r2SCAN+rVV10 gives cryolite-type CuF6Na3 in P2_1/c a formation energy from the elements of -2.56 eV/atom.
DFT (r2SCAN) gives triclinic Bi7CaHO24Zr6 in P1 (spin-unpolarized) a formation energy from the elements of -2.48 eV/atom.
r2SCAN+rVV10 gives monoclinic GePbS2 in P2_1/m a formation energy from the elements of -0.43 eV/atom.
r2SCAN+rVV10 predicts that tetragonal LaSTe in P4/nmm (spin-unpolarized) has a formation energy from the elements of -1.90 eV/atom.
DFT (r2SCAN) gives Sr2RhHfO6 in P21/c a formation energy from the elements of -2.75 eV/atom.
r2SCAN+rVV10 predicts that hexagonal AuGaMg in P-62m has a formation energy from the elements of -0.43 eV/atom.
DFT (r2SCAN) predicts that orthorhombic C2NaNi in Amm2 has a formation energy from the elements of 0.31 eV/atom.
r2SCANh gives HgCdSeS in R3m a formation energy from the elements of -0.54 eV/atom.